With BEEF-vdW, we obtain for GdZn5 (space group #191) (remark: doubtful: it includes the strain energy of another functional's geometry) an E_form of -0.25 eV/atom.
Calculations on GdSnO (space group #129) with r2SCAN meta-GGA yield an E_form of -2.31 eV/atom.
Calculations on V2NbGe2 (space group #127) with HSE06 hybrid DFT yield an E_form of -0.36 eV/atom.
With rSCAN, we obtain for AgAlSnS4 (space group #5) (remark: doubtful: it includes the strain energy of another functional's geometry) an E_form of -0.66 eV/atom.
With PBEsol+D3(BJ), we obtain for Ag2CdSiS2Se2 (space group #5) (remark: doubtful: it includes the strain energy of another functional's geometry) an E_form of -0.34 eV/atom.
Calculations on As2TeSeBr2 (space group #1) with r2SCAN+D3(BJ) (remark: doubtful: it includes the strain energy of another functional's geometry) yield an E_form of -0.24 eV/atom.
Calculations on YNiAl4Ga2 (space group #166) with DFT-LDA (remark: doubtful: it includes the strain energy of another functional's geometry) yield an E_form of -0.39 eV/atom.
With PET-OMat-S (machine-learned potential), we obtain for CaRuFeGe2 (space group #119) an E_form of -0.39 eV/atom.